Calculated properties

CsPbSe3 (P-1) was studied in PET-OMAD-S (machine-learned potential), where its bulk modulus equals 12 GPa.

Within HSE06, Ga substituting for Mn in CsLiMnTe2 (I-4m2) (1 in 5) (remark: not the ground state) is found to have a calculated widest gap near the Fermi level of 1.028 eV, a calculated gap between filled and empty levels of 0.712 eV, a net spin moment of the cell of 19 μB and a largest spin moment on one atom of 4.611 μB.

Within optB88-vdW, the Li_Ni defect (site 3 of 5) in CoPd2Ni5 (R3m) (20% Li-doped) is found to have a density of states within about 0.4 eV of the Fermi level of 1.334 states/eV per atom, a spin polarisation near the Fermi level of -55.62 %, a net spin moment of the cell of 4.379 μB and a largest spin moment on one atom of 1.680 μB.

CdHg5S3Se3 (Cm) was studied in PET-OMAD-S (machine-learned potential), where its energy of formation equals -0.3 eV/atom.